Calculated properties

Task: estimate the PET-OMat-S (machine-learned potential) result for Pd2AgRu in Fm-3m.
Answer: lowest zone-centre optic mode frequency (negative when imaginary) 123.2 cm⁻¹

Task: estimate the SevenNet-l3i5 (machine-learned potential) result for MgZrInC in P-6m2.
Answer: lowest zone-centre optic mode frequency (negative when imaginary) 33.98 cm⁻¹

Q: What does PET-OMat-S (machine-learned potential) give for NiCu2AuSn2 in I4mm?
A: The lowest zone-centre optic mode frequency (negative when imaginary) is 63.02 cm⁻¹.

Q: What does PBE give for ordered In0.5Ga0.5P0.5As0.5 in P3m1 (uniaxial strain ∥ [0001]: -1%)?
A: The lowest zone-centre optic mode frequency (negative when imaginary) is 52.03 cm⁻¹.

Task: estimate the SevenNet-l3i5 (machine-learned potential) result for TiPdSi2 in Pmc21 (remark: doubtful: it relaxed to a cell whose proportions differ from the given one's by over 8%).
Answer: lowest zone-centre optic mode frequency (negative when imaginary) 69.56 cm⁻¹

Task: estimate the MACE-MPA-0 (machine-learned potential) result for ZrMoN2 in P-3m1.
Answer: lowest zone-centre optic mode frequency (negative when imaginary) 106.3 cm⁻¹

Task: estimate the PBEsol result for Cs2HgTe2 in Pbam.
Answer: lowest zone-centre optic mode frequency (negative when imaginary) 14.84 cm⁻¹, average high-frequency dielectric constant 4.798 and direction-averaged n(0) 2.191

Task: estimate the PBE result for KO3Br in R3m.
Answer: lowest zone-centre optic mode frequency (negative when imaginary) 73.46 cm⁻¹

Q: What does PET-MAD-S 1.6+D3(BJ) (machine-learned potential) give for a two-dimensional (2D) nanosheet of ordered AlSe0.5S0.5?
A: The lowest zone-centre optic mode frequency (negative when imaginary) is 72.00 cm⁻¹.

Task: estimate the PBEsol result for SrHfC4 in C2/m.
Answer: lowest zone-centre optic mode frequency (negative when imaginary) 93.74 cm⁻¹

Task: estimate the PET-OMat-S (machine-learned potential) result for Ta2Nb2WC5 in Imm2.
Answer: lowest zone-centre optic mode frequency (negative when imaginary) 52.40 cm⁻¹

Q: What does PBEsol give for cuprite (dicopper oxide)?
A: The lowest zone-centre optic mode frequency (negative when imaginary) is 64.74 cm⁻¹.

Q: What does GFN1-xTB (tight binding) give for GeSi2C2 in R3m (remark: doubtful: it relaxed to a cell whose proportions differ from the given one's by over 8%)?
A: The lowest zone-centre optic mode frequency (negative when imaginary) is -66.82 cm⁻¹.

Task: estimate the PBE result for ordered MgS0.25Te0.75 in P-4m2 (+1.5% biaxial strain parallel to (001)).
Answer: lowest zone-centre optic mode frequency (negative when imaginary) 47.22 cm⁻¹

Task: estimate the PBE result for ordered Ge0.2Si0.8C in I-4m2.
Answer: lowest zone-centre optic mode frequency (negative when imaginary) 183.4 cm⁻¹, average high-frequency dielectric constant 7.210 and direction-averaged n(0) 2.685

Task: estimate the PET-OMat-S (machine-learned potential) result for SrPtAs in P63/mmc.
Answer: lowest zone-centre optic mode frequency (negative when imaginary) 48.13 cm⁻¹

Task: estimate the MACE-MPA-0 (machine-learned potential) result for GaBNAs in P3m1 (fixed GaBNP cell).
Answer: lowest zone-centre optic mode frequency (negative when imaginary) 106.0 cm⁻¹

Q: What does MACE-MPA-0 (machine-learned potential) give for GdGa3O6 in Cm (fixed InGa3O6 cell)?
A: The lowest zone-centre optic mode frequency (negative when imaginary) is -54.03 cm⁻¹.

Task: estimate the MACE-MPA-0 (machine-learned potential) result for Fe2Co2Ni in I4mm.
Answer: lowest zone-centre optic mode frequency (negative when imaginary) 98.12 cm⁻¹

Q: What does PET-OMat-S (machine-learned potential) give for FeB-type titanium monosilicide (uniaxial strain ∥ [010]: +0.5%)?
A: The lowest zone-centre optic mode frequency (negative when imaginary) is 168.0 cm⁻¹.

Q: What does rev-vdW-DF2 give for 1T-niobium(IV) selenide?
A: The lowest zone-centre optic mode frequency (negative when imaginary) is 144.4 cm⁻¹.

Q: What does PBE give for ScGaAlN3 in Imm2 (+2% biaxial strain in (001), no Poisson relaxation)?
A: The lowest zone-centre optic mode frequency (negative when imaginary) is -106.6 cm⁻¹, the average high-frequency dielectric constant is 8.312 and the direction-averaged n(0) is 2.883.

Task: estimate the revPBE+D3(BJ) result for CuAu-ordered Ga0.5Al0.5N in P-4m2 (uniaxial strain ∥ [001]: -3%, transverse dimensions constant).
Answer: lowest zone-centre optic mode frequency (negative when imaginary) 220.4 cm⁻¹

Q: What does PBE give for In2GaAsSb2 in P3m1 (P = 4.5 GPa)?
A: The lowest zone-centre optic mode frequency (negative when imaginary) is 26.11 cm⁻¹.

Task: estimate the PBE+D3(BJ) result for orthorhombic arsenic (uniaxial strain ∥ [001]: +3%, transverse dimensions constant).
Answer: lowest zone-centre optic mode frequency (negative when imaginary) 20.49 cm⁻¹

Task: estimate the PET-OMat-S (machine-learned potential) result for In2GaAs3 in I-4m2 (-2.4% biaxial strain parallel to (001)).
Answer: lowest zone-centre optic mode frequency (negative when imaginary) 47.76 cm⁻¹

Task: estimate the PBE result for a two-dimensional (2D) nanosheet of Sb2SeTe2 (+1% equibiaxial in-plane strain).
Answer: lowest zone-centre optic mode frequency (negative when imaginary) 45.08 cm⁻¹

Q: What does PBE give for AuScAg2 in Fm-3m?
A: The lowest zone-centre optic mode frequency (negative when imaginary) is 102.0 cm⁻¹.

Q: What does PBEsol give for NaInO2 in R-3m?
A: The lowest zone-centre optic mode frequency (negative when imaginary) is 146.8 cm⁻¹.

Q: What does PBE give for zinc germanium dinitride (ZnGeN2) in R3m (+2.25% shear, axes [11-20] and [1-100])?
A: The lowest zone-centre optic mode frequency (negative when imaginary) is 120.4 cm⁻¹.

Task: estimate the EAM (force field) result for TiNi2Au in Fm-3m.
Answer: lowest zone-centre optic mode frequency (negative when imaginary) 148.0 cm⁻¹

Q: What does rigid-ion Morse (force field) give for ordered Zr0.5Ti0.5O2 in P-4m2 (P = 12 GPa)?
A: The lowest zone-centre optic mode frequency (negative when imaginary) is -148.1 cm⁻¹.